DFT results

## BiGa2Se4(110) in P4/nnc, #126
r2SCAN results
E_surf: 0.3 J/m²

## Sr3Ir(010) in Pnma, #62
r²SCAN+rVV10 results
E_surf: 0.5 J/m²

## ThMn2Si2(114) in I4/mmm, #139
r2SCAN results
E_surf: 1.6 J/m²

## Na2Pb3Br8(20-25) in R-3m, #166
r²SCAN+rVV10 results
E_surf: 0.2 J/m²